Simulation summary

When an In$_{0.3125}$Al$_{0.6875}$As/InP heterostructure (substrate: AlAs$_{0.625}$Sb$_{0.375}$(001)) is calculated with HSE06 with spin–orbit coupling, the CBO (InP relative to In$_{0.3125}$Al$_{0.6875}$As) is -0.503 eV, the VBO (In$_{0.3125}$Al$_{0.6875}$As relative to InP) is 0.122 eV, the calculated bandgap of In$_{0.3125}$Al$_{0.6875}$As is 1.774 eV and the calculated bandgap of InP is 1.393 eV.
When a La$_{0.5}$Bi$_{0.5}$LuO$_{3}$/PbHfO$_{3}$ heterostructure (substrate: PbHfO$_{3}$(001)) is calculated with a dielectric-dependent hybrid with spin–orbit coupling (remark: this method failed a lab check: barrier for electrons), the CBO (PbHfO$_{3}$ relative to La$_{0.5}$Bi$_{0.5}$LuO$_{3}$) is -0.590 eV.
We ran HSE06 with spin–orbit coupling on an AlAs$_{0.8125}$P$_{0.1875}$/In$_{0.125}$Al$_{0.875}$P heterostructure (substrate: GaAs(110)) and found that its CBO (In$_{0.125}$Al$_{0.875}$P relative to AlAs$_{0.8125}$P$_{0.1875}$) is -0.119 eV, its VBO (AlAs$_{0.8125}$P$_{0.1875}$ relative to In$_{0.125}$Al$_{0.875}$P) is 0.222 eV, its calculated bandgap of AlAs$_{0.8125}$P$_{0.1875}$ is 1.986 eV and its calculated bandgap of In$_{0.125}$Al$_{0.875}$P is 2.090 eV.
When a KTaO$_{3}$/PbSnO$_{3}$ heterostructure (substrate: PbSnO$_{3}$(001)) is calculated with a dielectric-dependent hybrid with spin–orbit coupling (remark: this method failed a lab check: barrier for electrons), the CBO (PbSnO$_{3}$ relative to KTaO$_{3}$) is -0.088 eV.
When Al0.5Ga0.5As0.75P0.25/In0.5Ga0.5P on GaAs(001) is calculated with HSE06 with spin–orbit coupling, the CBO (In$_{0.5}$Ga$_{0.5}$P relative to Al$_{0.5}$Ga$_{0.5}$As$_{0.75}$P$_{0.25}$) is -0.083 eV, the VBO (Al$_{0.5}$Ga$_{0.5}$As$_{0.75}$P$_{0.25}$ relative to In$_{0.5}$Ga$_{0.5}$P) is 0.124 eV, the calculated bandgap of Al$_{0.5}$Ga$_{0.5}$As$_{0.75}$P$_{0.25}$ is 1.899 eV and the calculated bandgap of In$_{0.5}$Ga$_{0.5}$P is 1.940 eV.
We ran HSE06 with spin–orbit coupling on GaAs/AlAs0.5P0.5 on GaAs(110) and found that its CBO (AlAs$_{0.5}$P$_{0.5}$ relative to GaAs) is -0.063 eV, its VBO (GaAs relative to AlAs$_{0.5}$P$_{0.5}$) is 0.757 eV, its calculated bandgap of GaAs is 1.304 eV and its calculated bandgap of AlAs$_{0.5}$P$_{0.5}$ is 1.999 eV.
When Ge0.90625Sn0.09375/Al0.25Ga0.75As on Ge(110) is calculated with HSE06 with spin–orbit coupling (remark: this method failed a lab check: barrier for electrons), the CBO (Al$_{0.25}$Ga$_{0.75}$As relative to Ge$_{0.90625}$Sn$_{0.09375}$) is 0.315 eV.
When a Ge/Si$_{0.4375}$Ge$_{0.5625}$ heterostructure (substrate: Ge(001)) is calculated with HSE06 with spin–orbit coupling, the CBO (Si$_{0.4375}$Ge$_{0.5625}$ relative to Ge) is -0.274 eV, the VBO (Ge relative to Si$_{0.4375}$Ge$_{0.5625}$) is 0.258 eV, the calculated bandgap of Ge is 0.716 eV and the calculated bandgap of Si$_{0.4375}$Ge$_{0.5625}$ is 0.699 eV.
When LaGaO3/PbZr0.5Ge0.5O3 on PbZr0.5Ge0.5O3(001) is calculated with a dielectric-dependent hybrid with spin–orbit coupling (remark: this method failed a lab check: barrier for electrons), the CBO (PbZr$_{0.5}$Ge$_{0.5}$O$_{3}$ relative to LaGaO$_{3}$) is -1.269 eV.
When an AlAs/Al$_{0.375}$Ga$_{0.625}$As heterostructure (substrate: Al$_{0.375}$Ga$_{0.625}$As(110)) is calculated with HSE06 with spin–orbit coupling, the CBO (Al$_{0.375}$Ga$_{0.625}$As relative to AlAs) is 0.186 eV, the VBO (AlAs relative to Al$_{0.375}$Ga$_{0.625}$As) is -0.357 eV, the calculated bandgap of AlAs is 1.977 eV and the calculated bandgap of Al$_{0.375}$Ga$_{0.625}$As is 1.805 eV.
When a Ca$_{0.5}$Pb$_{0.5}$Hf$_{0.25}$Sn$_{0.75}$O$_{3}$/K$_{0.5}$Na$_{0.5}$NbO$_{3}$ heterostructure (substrate: NdScO$_{3}$(001)) is calculated with a dielectric-dependent hybrid with spin–orbit coupling (remark: this method failed a lab check: barrier for electrons), the CBO (K$_{0.5}$Na$_{0.5}$NbO$_{3}$ relative to Ca$_{0.5}$Pb$_{0.5}$Hf$_{0.25}$Sn$_{0.75}$O$_{3}$) is -1.867 eV.
We ran HSE06 with spin–orbit coupling on In0.5Al0.5As0.625Sb0.375/In0.25Al0.3125Ga0.4375As on InP(001) and found that its CBO (In$_{0.25}$Al$_{0.3125}$Ga$_{0.4375}$As relative to In$_{0.5}$Al$_{0.5}$As$_{0.625}$Sb$_{0.375}$) is -0.277 eV, its VBO (In$_{0.5}$Al$_{0.5}$As$_{0.625}$Sb$_{0.375}$ relative to In$_{0.25}$Al$_{0.3125}$Ga$_{0.4375}$As) is 0.342 eV, its calculated bandgap of In$_{0.5}$Al$_{0.5}$As$_{0.625}$Sb$_{0.375}$ is 1.044 eV and its calculated bandgap of In$_{0.25}$Al$_{0.3125}$Ga$_{0.4375}$As is 1.110 eV.
When an In$_{0.3125}$Al$_{0.6875}$P/AlAs heterostructure (substrate: AlAs(110)) is calculated with HSE06 with spin–orbit coupling, the CBO (AlAs relative to In$_{0.3125}$Al$_{0.6875}$P) is 0.074 eV, the VBO (In$_{0.3125}$Al$_{0.6875}$P relative to AlAs) is -0.239 eV, the calculated bandgap of In$_{0.3125}$Al$_{0.6875}$P is 2.157 eV and the calculated bandgap of AlAs is 1.992 eV.
We ran HSE06 with spin–orbit coupling on a GaAs/In$_{0.4375}$Al$_{0.4375}$Ga$_{0.125}$As$_{0.3125}$P$_{0.6875}$ heterostructure (substrate: GaAs(001)) and found that its CBO (In$_{0.4375}$Al$_{0.4375}$Ga$_{0.125}$As$_{0.3125}$P$_{0.6875}$ relative to GaAs) is 0.247 eV, its VBO (GaAs relative to In$_{0.4375}$Al$_{0.4375}$Ga$_{0.125}$As$_{0.3125}$P$_{0.6875}$) is 0.483 eV, its calculated bandgap of GaAs is 1.304 eV and its calculated bandgap of In$_{0.4375}$Al$_{0.4375}$Ga$_{0.125}$As$_{0.3125}$P$_{0.6875}$ is 2.034 eV.
When a GaAs$_{0.9375}$Sb$_{0.0625}$/AlP$_{0.6875}$Sb$_{0.3125}$ heterostructure (substrate: GaAs(001)) is calculated with HSE06 with spin–orbit coupling, the CBO (AlP$_{0.6875}$Sb$_{0.3125}$ relative to GaAs$_{0.9375}$Sb$_{0.0625}$) is 0.003 eV, the VBO (GaAs$_{0.9375}$Sb$_{0.0625}$ relative to AlP$_{0.6875}$Sb$_{0.3125}$) is 0.288 eV, the calculated bandgap of GaAs$_{0.9375}$Sb$_{0.0625}$ is 1.133 eV and the calculated bandgap of AlP$_{0.6875}$Sb$_{0.3125}$ is 1.424 eV.
We ran HSE06 with spin–orbit coupling on an Al$_{0.625}$Ga$_{0.375}$N/Al$_{0.0625}$Ga$_{0.9375}$N heterostructure (substrate: AlN(0001)) and found that its CBO (Al$_{0.0625}$Ga$_{0.9375}$N relative to Al$_{0.625}$Ga$_{0.375}$N) is -0.695 eV, its calculated bandgap of Al$_{0.625}$Ga$_{0.375}$N is 4.692 eV and its calculated bandgap of Al$_{0.0625}$Ga$_{0.9375}$N is 3.453 eV.